{"compound": "cubic SrVO3", "method": "r²SCAN+U", "crystallographic density Dx [g/cm3]": 5.45, "formation energy with respect to competing phases [meV per atom]": 12, "Fermi-level density of states [per eV per atom]": 0.27}
{"compound": "MgMo3S4", "space_group": "P-1", "method": "r²SCAN+rVV10", "crystallographic density Dx [g/cm3]": 5.22, "formation energy with respect to competing phases [meV per atom]": -9, "cohesive energy per atom [eV per atom]": 5.01}
{"compound": "CrF3", "space_group": "R-3c", "observed": "density = 3.78 g/cm³", "method": "r²SCAN+U", "crystallographic density Dx [g/cm3]": 3.90, "formation energy with respect to competing phases [meV per atom]": -209}
{"compound": "NiAuSn", "space_group": "Pnma", "method": "DFT-r2SCAN", "crystallographic density Dx [g/cm3]": 11.79, "formation energy with respect to competing phases [meV per atom]": 6, "cohesive energy per atom [eV per atom]": 3.93, "Fermi-level density of states [per eV per atom]": 0.43}
{"compound": "Ca2Fe7O11", "space_group": "C2/m", "method": "DFT-r2SCAN", "crystallographic density Dx [g/cm3]": 5.13, "formation energy with respect to competing phases [meV per atom]": 30, "cohesive energy per atom [eV per atom]": 5.32}
{"compound": "Ba6ZrO8", "space_group": "Fm-3m", "method": "DFT-r2SCAN", "crystallographic density Dx [g/cm3]": 5.54, "formation energy with respect to competing phases [meV per atom]": 57, "cohesive energy per atom [eV per atom]": 5.70}
{"compound": "PdHg4", "space_group": "Im-3m", "method": "DFT-r2SCAN", "crystallographic density Dx [g/cm3]": 12.17, "formation energy with respect to competing phases [meV per atom]": -25, "cohesive energy per atom [eV per atom]": 1.32, "Fermi-level density of states [per eV per atom]": 0.23}
{"compound": "SrCu2Cd2", "space_group": "C2/m", "method": "DFT-r2SCAN", "crystallographic density Dx [g/cm3]": 6.66, "formation energy with respect to competing phases [meV per atom]": 84, "cohesive energy per atom [eV per atom]": 2.49, "Fermi-level density of states [per eV per atom]": 0.36}
{"compound": "CdGaSbS", "space_group": "Pmm2", "method": "DFT-r2SCAN", "crystallographic density Dx [g/cm3]": 5.10, "cohesive energy per atom [eV per atom]": 2.71, "Fermi-level density of states [per eV per atom]": 0.157}
{"compound": "Sn2SeS", "space_group": "Pmc21", "method": "r²SCAN+rVV10", "crystallographic density Dx [g/cm3]": 5.57, "formation energy with respect to competing phases [meV per atom]": 5, "cohesive energy per atom [eV per atom]": 3.67}
{"compound": "MgTi4Co5", "space_group": "R-3m", "method": "DFT-PBEsol", "crystallographic density Dx [g/cm3]": 6.65, "formation energy with respect to competing phases [meV per atom]": 7, "Fermi-level density of states [per eV per atom]": 0.70}
{"compound": "Dy3Co3Cu", "space_group": "Cmcm", "method": "DFT-r2SCAN", "crystallographic density Dx [g/cm3]": 9.42, "formation energy with respect to competing phases [meV per atom]": 32, "Fermi-level density of states [per eV per atom]": 0.35}
{"compound": "ZrAs", "space_group": "Fm-3m", "method": "DFT-r2SCAN", "crystallographic density Dx [g/cm3]": 6.78, "formation energy with respect to competing phases [meV per atom]": 65, "cohesive energy per atom [eV per atom]": 5.55, "Fermi-level density of states [per eV per atom]": 0.50}
{"compound": "Ba2ZnP2", "space_group": "Ibam", "method": "r²SCAN+rVV10", "crystallographic density Dx [g/cm3]": 4.73, "formation energy with respect to competing phases [meV per atom]": -46, "cohesive energy per atom [eV per atom]": 3.76}
{"compound": "MnC4N4H20Te2", "space_group": "C2/c", "method": "r²SCAN+rVV10", "crystallographic density Dx [g/cm3]": 2.37, "formation energy with respect to competing phases [meV per atom]": 59, "cohesive energy per atom [eV per atom]": 3.65}
{"compound": "CrRh5", "space_group": "Cmmm", "method": "DFT-r2SCAN", "crystallographic density Dx [g/cm3]": 11.52, "formation energy with respect to competing phases [meV per atom]": 1, "cohesive energy per atom [eV per atom]": 5.22, "Fermi-level density of states [per eV per atom]": 0.97}